When the first transition state in the aqueous cleavage of the Si-C bond of Si(OSiH3)(OH)2-CH3 (a cluster model of a low-k organosilicate) by water (helped by NH3) (3 further explicit waters, etchant at 1 mol/L, associative path; at this point: Si-O forms and H transfer) is calculated with B3LYP-D4/C-PCM, the Si-C distance (bond to the leaving group) is 1.875 Å, the magnitude of the imaginary frequency is 733 cm-1, the Si-O distance (forming bond) is 1.961 Å and the angle between the forming bond and the bond to the leaving group is 89 degrees. When the reaction of SiCl(CH₃)₃ with CH₃SH to form SiCl(CH₃)₂(SCH₃) and CH₄ in the gas phase is calculated with ωB97X-D3(BJ), the Si-C distance (reacting bond in the first reactant) is 1.86 Å, the Si-C Mayer bond order (reacting bond in the first reactant) is 1.15, the Hirshfeld charge on the Si in the first reactant is 0.39 e, the H-S distance (reacting bond in the second reactant) is 1.34 Å and the H-S Mayer bond order (reacting bond in the second reactant) is 0.98.